Calculated properties

With HSE06 with spin-orbit coupling where it matters, over all directions, we obtain for Ga4Ge3O12 (space group P2/m) a conduction-band effective mass of 0.29 m₀.

With r2SCAN, over all directions, we obtain for trigonal BaPb2O3 (space group No. 147) a conduction-band effective mass of 2.00 m₀.

Calculations on TiSn2O6 (space group P42/mnm) with r2SCAN yield a conduction-band effective mass of 1.06 m₀.

Calculations on monoclinic NaBiTiO4 (space group No. 14) with r2SCAN+rVV10 yield a conduction-band effective mass of 1.41 m₀.

With HSE06 with spin-orbit coupling where it matters, over all directions, we obtain for SrC2-II a conduction-band effective mass of 0.50 m₀.

With r2SCAN, we obtain for monoclinic SrGa4O7 (space group No. 15) a conduction-band effective mass of 0.38 m₀.

With HSE06 with spin-orbit coupling where it matters, over all directions, we obtain for monoclinic BeSi4O9 (space group No. 5) (carriers: electrons) a conduction-band effective mass of 0.51 m₀.

Calculations on monoclinic Li2ZnSiS4 (space group No. 7) with r2SCAN, without spin-orbit coupling, over all directions yield a conduction-band effective mass of 0.86 m₀.

With r2SCAN, we obtain for triclinic Ga(OH)2F (space group No. 2) a conduction-band effective mass of 0.42 m₀.

With r2SCAN+rVV10, we obtain for rhombohedral HgSn(BO3)2 (space group No. 148) a conduction-band effective mass of 0.45 m₀.

With r2SCAN, without spin-orbit coupling, over all directions, we obtain for triclinic Ag31SbO16N16S8 (space group No. 1) a conduction-band effective mass of 1.00 m₀.

With r2SCAN, over all directions, we obtain for rhombohedral Pb3O2(OH)2 (space group No. 161) a conduction-band effective mass of 0.46 m₀.

Calculations on monoclinic PrBr2Cl (space group No. 11) with r2SCAN+rVV10 yield a conduction-band effective mass of 1.29 m₀.

With r2SCAN, without spin-orbit coupling, over all directions, we obtain for Mg15ZnS16 (space group Im-3m) a conduction-band effective mass of 0.35 m₀.

With r2SCAN+rVV10, we obtain for rhombohedral TlIn3(BO3)4 (space group No. 167) a conduction-band effective mass of 0.50 m₀.

Calculations on monoclinic BeAl2SiN4 (space group No. 7) with r2SCAN yield a conduction-band effective mass of 0.52 m₀.

With HSE06 with spin-orbit coupling where it matters, over all directions, we obtain for vaterite-type YBO3 (space group No. 15) (carriers: electrons) a conduction-band effective mass of 1.77 m₀.

Calculations on monoclinic GeSi2O6 (space group No. 5) with r2SCAN+rVV10, without spin-orbit coupling, over all directions yield a conduction-band effective mass of 0.52 m₀.

With r2SCAN+rVV10, without spin-orbit coupling, over all directions, we obtain for trigonal Dy3CdO2(BH4)2Br4F (space group No. 143) a conduction-band effective mass of 0.61 m₀.

With HSE06 with spin-orbit coupling where it matters, over all directions, we obtain for zircon-type YAsO4 a conduction-band effective mass of 0.48 m₀.

With r2SCAN, over all directions, we obtain for monoclinic NaCu3Hf2O6 (space group No. 12) a conduction-band effective mass of 0.73 m₀.

Calculations on tetragonal Pb4Zr3TiO12 (space group No. 107) with r2SCAN+rVV10 yield a conduction-band effective mass of 0.34 m₀.

With r2SCAN, without spin-orbit coupling, over all directions, we obtain for orthorhombic ZnBeS2 (space group No. 26) a conduction-band effective mass of 0.43 m₀.

With r2SCAN, we obtain for tetragonal BeSiN2 (space group No. 92) a conduction-band effective mass of 0.50 m₀.

Calculations on Ge3SiO8 (space group Cmmm) with r2SCAN, without spin-orbit coupling, over all directions yield a conduction-band effective mass of 0.32 m₀.

Calculations on tetragonal Mg4MnTe5 (space group No. 82) with r2SCAN+rVV10 yield a conduction-band effective mass of 1.04 m₀.

Calculations on CaO2 (space group Pa-3) with r2SCAN, without spin-orbit coupling, over all directions yield a conduction-band effective mass of 4.66 m₀.

With r2SCAN, without spin-orbit coupling, over all directions, we obtain for ZnBeO2 (space group Pna21) a conduction-band effective mass of 0.40 m₀.

Calculations on trigonal Y2O2S with r2SCAN yield a conduction-band effective mass of 0.70 m₀.

Calculations on orthorhombic Ga(NH2)F2 (space group No. 19) with r2SCAN yield a conduction-band effective mass of 0.49 m₀.

Calculations on monoclinic NaPtAsS2 (space group No. 4) with r2SCAN, over all directions yield a conduction-band effective mass of 0.63 m₀.

With HSE06 with spin-orbit coupling where it matters, over all directions, we obtain for ScAl7N8 (space group Cm) a conduction-band effective mass of 0.32 m₀.